Compound  Symmetry  expt.  Theory  Calculated bandgap energy [eV]
rocksalt LiBr  Fm3̄m  band gap 7.6 eV (NaCl structure)  hybrid DFT (HSE06)  6.21
diamond (C)  -  band gap 5.45 eV (diamond)  r2SCAN+rVV10  4.34